DFT results

Q: What does DFT-r2SCAN give for antiferrodistortive SrTiO3?
A: The temperature coefficient of the conduction band edge at 300 K (fixed lattice) is 0.26 meV/K, the zero-point shift ΔE_CBM excluding lattice expansion is -126 meV and the electron–phonon renormalisation of the conduction band minimum at 300 K with fixed lattice parameters is -62 meV.

Task: estimate the DFT-r2SCAN result for orthorhombic Sr2SnS4 (Ama2, orthorhombic).
Answer: temperature coefficient of the conduction band edge at 300 K (fixed lattice) -0.73 meV/K, zero-point shift ΔE_CBM excluding lattice expansion -139 meV and electron–phonon renormalisation of the conduction band minimum at 300 K with fixed lattice parameters -283 meV

Task: estimate the DFT-r2SCAN result for orthorhombic BaCaGa4O8 (Imm2, orthorhombic).
Answer: temperature derivative of the valence band maximum energy at 300 K without thermal expansion 0.68 meV/K, VBM ZPR (fixed lattice) 302 meV and VBM renormalization at 300 K without thermal expansion 431 meV

Q: What does DFT-r2SCAN give for triclinic Pr2(C2O4)(HPO3)2·4H2O (P-1, triclinic) (remark: The zero-point shift is larger than 1.5 eV, far beyond any that we have tested, so it's doubtful; By 300 K the gap moves by over half of itself, which is too much for a theory of second order)?
A: The temperature coefficient of the conduction band edge at 300 K (fixed lattice) is -0.96 meV/K, the zero-point shift ΔE_CBM excluding lattice expansion is -983 meV and the electron–phonon renormalisation of the conduction band minimum at 300 K with fixed lattice parameters is -1191 meV.

Task: estimate the DFT-r2SCAN result for cubic BN.
Answer: temperature derivative of the valence band maximum energy at 300 K without thermal expansion 0.05 meV/K, VBM ZPR (fixed lattice) 209 meV and VBM renormalization at 300 K without thermal expansion 214 meV

Task: estimate the DFT-r2SCAN result for rutile SnO2 (P42/mnm).
Answer: temperature derivative of the valence band maximum energy at 300 K without thermal expansion 0.26 meV/K, VBM ZPR (fixed lattice) 202 meV and VBM renormalization at 300 K without thermal expansion 241 meV

Q: What does DFT-r2SCAN give for antifluorite Na2Se (Fm-3m)?
A: The temperature derivative of the valence band maximum energy at 300 K without thermal expansion is 0.50 meV/K, the VBM ZPR (fixed lattice) is 129 meV and the VBM renormalization at 300 K without thermal expansion is 229 meV.

Q: What does DFT-r2SCAN give for tetragonal zircon BiVO4 (I41/amd)?
A: The temperature derivative of the valence band maximum energy at 300 K without thermal expansion is 0.31 meV/K, the VBM ZPR (fixed lattice) is 168 meV and the VBM renormalization at 300 K without thermal expansion is 222 meV.

Q: What does DFT-r2SCAN give for GaSb?
A: The temperature coefficient of the conduction band edge at 300 K (fixed lattice) is -0.07 meV/K, the zero-point shift ΔE_CBM excluding lattice expansion is -5 meV and the electron–phonon renormalisation of the conduction band minimum at 300 K with fixed lattice parameters is -22 meV.

Q: What does DFT-r2SCAN give for monoclinic Ga2S3 (Cm, monoclinic)?
A: The temperature derivative of the valence band maximum energy at 300 K without thermal expansion is 0.50 meV/K, the VBM ZPR (fixed lattice) is 106 meV and the VBM renormalization at 300 K without thermal expansion is 211 meV.

Q: What does DFT-r2SCAN give for PrCuO2 (R-3m)?
A: The temperature derivative of the valence band maximum energy at 300 K without thermal expansion is 0.27 meV/K, the VBM ZPR (fixed lattice) is 158 meV and the VBM renormalization at 300 K without thermal expansion is 200 meV.

Task: estimate the DFT-r2SCAN result for Zr2O(PO4)2 (Cmce).
Answer: temperature derivative of the valence band maximum energy at 300 K without thermal expansion 0.50 meV/K, VBM ZPR (fixed lattice) 392 meV and VBM renormalization at 300 K without thermal expansion 472 meV

Task: estimate the DFT-r2SCAN result for cubic ordered Ga0.875Al0.125As (F-43m, cubic).
Answer: temperature coefficient of the conduction band edge at 300 K (fixed lattice) -0.11 meV/K, zero-point shift ΔE_CBM excluding lattice expansion -15 meV and electron–phonon renormalisation of the conduction band minimum at 300 K with fixed lattice parameters -40 meV

Q: What does DFT-r2SCAN give for wurtzite BP?
A: The temperature derivative of the valence band maximum energy at 300 K without thermal expansion is 0.04 meV/K, the VBM ZPR (fixed lattice) is 45 meV and the VBM renormalization at 300 K without thermal expansion is 51 meV.

Q: What does DFT-r2SCAN give for orthorhombic ordered Sc0.5Al0.5N (Pmc2_1, orthorhombic)?
A: The temperature derivative of the valence band maximum energy at 300 K without thermal expansion is 0.16 meV/K, the VBM ZPR (fixed lattice) is 140 meV and the VBM renormalization at 300 K without thermal expansion is 168 meV.

Q: What does DFT-r2SCAN give for anosovite-type Ta3N5?
A: The temperature derivative of the valence band maximum energy at 300 K without thermal expansion is 0.06 meV/K, the VBM ZPR (fixed lattice) is 83 meV and the VBM renormalization at 300 K without thermal expansion is 90 meV.